DFT results

Formula  Symmetry  Case  Functional  Remark  Sn 3d binding energy minus that of tin substituting for hafnium in charge state 0 [eV]
monoclinic HfO2  P21/c  Mg on Hf's site next to Sn on Hf's site, charge -2, atom: Sn with 7 O at 2.05 to 2.47 Å, part of the defect  HSE06 ΔSCF on r2SCAN geometries  such values missed their lab check, which had only other elements  -0.49